## monoclinic magnesium vanadium oxide (MgV$_{2}$O$_{6}$) in C2/m, #12
r2SCAN meta-GGA results
remark: doubtful
mean electron effective mass: 2.81 electron masses

## monoclinic Mg$_{3}$S$_{2}$Se in Cm, #8
HSE06 hybrid DFT results
mean electron effective mass: 0.24 electron masses

## Cs2KRbIn4O4 in P1
DFT (PBEsol) results
mean electron effective mass: 0.43 electron masses

## trigonal GaAl$_{3}$As$_{3}$Sb in P3m1, #156
MS-PBEl results
mean electron effective mass: 0.10 electron masses

## trigonal cesium iron gallium fluoride (CsFeGaF$_{6}$) in P312, #149
HISS results
mean electron effective mass: 0.55 electron masses

## tetragonal silver copper indium selenide (AgCuIn$_{2}$Se$_{4}$) in I$\bar{4}$2m, #121
HSE06 hybrid DFT results
mean electron effective mass: 0.07 electron masses

## monoclinic Pb$_{2}$CdSeTe$_{2}$ in C2/m, #12
r2SCAN meta-GGA results
remark: doubtful
mean electron effective mass: 0.20 electron masses

## monoclinic Ag$_{2}$Ga$_{2}$SeTe$_{3}$ in C2, #5
DFT (PBEsol) results
remark: doubtful: the gap is so narrow that the bands may be inverted
mean electron effective mass: 0.04 electron masses

## PbSnTe2 in Amm2, sheet, 2 layers
DFT-LDA results
mean electron effective mass: 0.10 electron masses

## InGaAl8As8Sb2 in C2
DFT (PBEsol) results
mean electron effective mass: 0.11 electron masses

## rhombohedral zirconium sulfide (ZrS$_{2}$) in R$\bar{3}$m, #166, 2D sheet, 3 layers
r²SCAN+D3(BJ) results
mean electron effective mass: 0.51 electron masses

## chalcopyrite AgGaSe2 in I-42d
r2SCAN meta-GGA results
mean electron effective mass: 0.10 electron masses

## MgHgS2 in Cm
mTASK results
mean electron effective mass: 0.22 electron masses

## SrCa2V2O8 in C2/m
DFT-LDA results
mean electron effective mass: 1.79 electron masses

## triclinic Sn$_{2}$S$_{3}$Se in P$\bar{1}$, #2, 2D sheet, 2 layers
r²SCAN+rVV10 results
mean electron effective mass: 0.34 electron masses

## HgCaI2 in #166
DFT-LDA results
mean electron effective mass: 0.94 electron masses

## rhombohedral CsIBr$_{2}$ in R$\bar{3}$m, #166
vdW-DF3-opt1 results
mean electron effective mass: 0.67 electron masses

## monoclinic Pb$_{4}$AsI$_{5}$ in C2/m, #12
LAK results
mean electron effective mass: 0.23 electron masses

## Sc2SeSTe in Cm
r²SCAN+rVV10 results
remark: doubtful
mean electron effective mass: 0.53 electron masses

## SiC in P42/mnm
HSE06 hybrid DFT results
mean electron effective mass: 0.35 electron masses
observed: SiC (α, P63mc): electron mass 0.6 m_e (averaged effective mass)

## monoclinic barium tin lead telluride (Ba$_{2}$SnPb$_{3}$Te$_{6}$) in Cm, #8
r2SCAN meta-GGA results
mean electron effective mass: 0.21 electron masses

## monoclinic SnPtS$_{2}$Se$_{2}$ in C2/m, #12
rSCAN results
mean electron effective mass: 0.66 electron masses

## Na3LiB4C4 in P-6m2
LAK results
mean electron effective mass: 0.30 electron masses

## triclinic ruthenium osmium phosphide (Ru$_{2}$OsP$_{12}$) in P1, #1
r2SCAN meta-GGA results
mean electron effective mass: 0.48 electron masses

## tetragonal rubidium technetium oxide (Rb$_{3}$TcO$_{4}$) in I$\bar{4}$2m, #121
SG4 results
mean electron effective mass: 1.54 electron masses

## AuInTe2 in I-42m
HSEsol results
mean electron effective mass: 0.26 electron masses

## tetragonal cesium gold bromide (Cs$_{2}$AuBr$_{7}$) in I4/mmm, #139
r²SCAN+D3(BJ)+SOC results
mean electron effective mass: 0.52 electron masses

## orthorhombic magnesium tin oxide (Mg$_{3}$Sn$_{5}$O$_{8}$) in Cmm2, #35, 2D sheet, 2 layers
r²SCAN+D3(BJ) results
remark: doubtful
mean electron effective mass: 1.83 electron masses

## tetragonal SiSe$_{2}$ in P$\bar{4}$m2, #115, 2D sheet, 2 layers
HSE06+D3 results
mean electron effective mass: 0.24 electron masses

## Cs4Sn2BrCl3I4 in C2/m
DFT (PBEsol) results
mean electron effective mass: 0.22 electron masses

## gamma-H$_{4}$NBr in P4/nmm, #129
rev-vdW-DF2 results
mean electron effective mass: 0.34 electron masses

## Ga6In2As7Sb in Cm
r2SCAN meta-GGA results
mean electron effective mass: 0.03 electron masses